{"compound": "helium–chromium neutral-atom pair in isolation", "system": "lowest state found, V(r)/(Z_1Z_2e²/4πε_0r)", "method": "scalar-relativistic r2SCAN", "remark": "not checked against measurements", "Coulomb screening function at an internuclear distance of 0.05 Å": 0.699, "Coulomb screening function at an internuclear distance of 0.07 Å": 0.621, "Coulomb screening function at an internuclear distance of 0.1 Å": 0.526, "Coulomb screening function at an internuclear distance of 0.125 Å": 0.464, "Coulomb screening function at an internuclear distance of 0.15 Å": 0.414, "Coulomb screening function at an internuclear distance of 0.2 Å": 0.334}
{"compound": "gallium–palladium neutral-atom pair in isolation", "system": "lowest state found, V(r)/(Z_1Z_2e²/4πε_0r)", "method": "scalar-relativistic r2SCAN", "remark": "not checked against measurements", "Coulomb screening function at an internuclear distance of 1.3 Å": 0.00228, "Coulomb screening function at an internuclear distance of 1.4 Å": 0.00144, "Coulomb screening function at an internuclear distance of 1.5 Å": 0.000858, "Coulomb screening function at an internuclear distance of 1.6 Å": 0.000454, "Coulomb screening function at an internuclear distance of 1.8 Å": -1.61e-05, "Coulomb screening function at an internuclear distance of 2 Å": -0.000230}
{"compound": "an isolated pair of neutral Xe and Cs atoms", "system": "lowest electronic state found, the interaction energy over the bare nuclei's repulsion", "method": "scalar-relativistic r2SCAN", "remark": "not checked against measurements", "Coulomb screening function at an internuclear distance of 2.4 Å": 0.000300, "Coulomb screening function at an internuclear distance of 2.6 Å": 0.000180, "Coulomb screening function at an internuclear distance of 2.8 Å": 0.000106, "Coulomb screening function at an internuclear distance of 3 Å": 6.16e-05, "Coulomb screening function at an internuclear distance of 3.25 Å": 3.04e-05, "Coulomb screening function at an internuclear distance of 3.5 Å": 1.48e-05}
{"compound": "an isolated pair of neutral N and Cu atoms", "system": "lowest electronic state found, the interaction energy over the bare nuclei's repulsion", "method": "scalar-relativistic r2SCAN", "remark": "not checked against measurements", "Coulomb screening function at an internuclear distance of 0.125 Å": 0.418, "Coulomb screening function at an internuclear distance of 0.15 Å": 0.363, "Coulomb screening function at an internuclear distance of 0.2 Å": 0.274, "Coulomb screening function at an internuclear distance of 0.25 Å": 0.211, "Coulomb screening function at an internuclear distance of 0.3 Å": 0.168, "Coulomb screening function at an internuclear distance of 0.35 Å": 0.137}
{"compound": "oxygen–zirconium neutral-atom pair in isolation", "system": "lowest state found, V(r)/(Z_1Z_2e²/4πε_0r)", "method": "scalar-relativistic r2SCAN", "remark": "not checked against measurements; r2SCAN's free Zr atom has a configuration that isn't the lowest in CCSD(T)", "Coulomb screening function at an internuclear distance of 1.4 Å": -0.00120, "Coulomb screening function at an internuclear distance of 1.5 Å": -0.00207}
{"compound": "molybdenum–cesium neutral-atom pair in isolation", "system": "lowest state found, V(r)/(Z_1Z_2e²/4πε_0r)", "method": "scalar-relativistic r2SCAN", "remark": "not checked against measurements", "Coulomb screening function at an internuclear distance of 1.4 Å": 0.00238, "Coulomb screening function at an internuclear distance of 1.5 Å": 0.00172, "Coulomb screening function at an internuclear distance of 1.6 Å": 0.00124, "Coulomb screening function at an internuclear distance of 1.8 Å": 0.000634, "Coulomb screening function at an internuclear distance of 2 Å": 0.000329, "Coulomb screening function at an internuclear distance of 2.2 Å": 0.000169}
{"compound": "phosphorus–rhodium neutral-atom pair in isolation", "system": "lowest state found, V(r)/(Z_1Z_2e²/4πε_0r)", "method": "scalar-relativistic r2SCAN", "remark": "not checked against measurements", "Coulomb screening function at an internuclear distance of 0.2 Å": 0.247, "Coulomb screening function at an internuclear distance of 0.25 Å": 0.189, "Coulomb screening function at an internuclear distance of 0.3 Å": 0.150, "Coulomb screening function at an internuclear distance of 0.35 Å": 0.122, "Coulomb screening function at an internuclear distance of 0.4 Å": 0.0982, "Coulomb screening function at an internuclear distance of 0.45 Å": 0.0788}
{"compound": "krypton–palladium neutral-atom pair in isolation", "system": "lowest state found, V(r)/(Z_1Z_2e²/4πε_0r)", "method": "scalar-relativistic r2SCAN", "remark": "not checked against measurements", "Coulomb screening function at an internuclear distance of 1.3 Å": 0.00258, "Coulomb screening function at an internuclear distance of 1.4 Å": 0.00178, "Coulomb screening function at an internuclear distance of 1.5 Å": 0.00121, "Coulomb screening function at an internuclear distance of 1.6 Å": 0.000806, "Coulomb screening function at an internuclear distance of 1.8 Å": 0.000323, "Coulomb screening function at an internuclear distance of 2 Å": 9.88e-05}
{"compound": "an isolated pair of neutral Rb and Sr atoms", "system": "lowest electronic state found, the interaction energy over the bare nuclei's repulsion", "method": "scalar-relativistic r2SCAN", "remark": "not checked against measurements", "Coulomb screening function at an internuclear distance of 1.3 Å": 0.00456, "Coulomb screening function at an internuclear distance of 1.4 Å": 0.00351, "Coulomb screening function at an internuclear distance of 1.5 Å": 0.00272, "Coulomb screening function at an internuclear distance of 1.6 Å": 0.00211, "Coulomb screening function at an internuclear distance of 1.8 Å": 0.00130, "Coulomb screening function at an internuclear distance of 2 Å": 0.000823}
{"compound": "vanadium–hafnium neutral-atom pair in isolation", "system": "lowest state found, V(r)/(Z_1Z_2e²/4πε_0r)", "method": "scalar-relativistic r2SCAN", "remark": "not checked against measurements", "Coulomb screening function at an internuclear distance of 0.7 Å": 0.0185, "Coulomb screening function at an internuclear distance of 0.8 Å": 0.0120, "Coulomb screening function at an internuclear distance of 0.9 Å": 0.00782}
{"compound": "an isolated pair of neutral La and Au atoms", "system": "lowest electronic state found, the interaction energy over the bare nuclei's repulsion", "method": "scalar-relativistic r2SCAN", "remark": "not checked against measurements", "Coulomb screening function at an internuclear distance of 0.4 Å": 0.0572, "Coulomb screening function at an internuclear distance of 0.45 Å": 0.0450, "Coulomb screening function at an internuclear distance of 0.5 Å": 0.0362, "Coulomb screening function at an internuclear distance of 0.6 Å": 0.0240, "Coulomb screening function at an internuclear distance of 0.7 Å": 0.0161, "Coulomb screening function at an internuclear distance of 0.8 Å": 0.0111}
{"compound": "boron–tellurium neutral-atom pair in isolation", "system": "lowest state found, V(r)/(Z_1Z_2e²/4πε_0r)", "method": "scalar-relativistic r2SCAN", "remark": "not checked against measurements", "Coulomb screening function at an internuclear distance of 0.15 Å": 0.344, "Coulomb screening function at an internuclear distance of 0.2 Å": 0.270, "Coulomb screening function at an internuclear distance of 0.25 Å": 0.211, "Coulomb screening function at an internuclear distance of 0.3 Å": 0.167, "Coulomb screening function at an internuclear distance of 0.35 Å": 0.135, "Coulomb screening function at an internuclear distance of 0.4 Å": 0.111}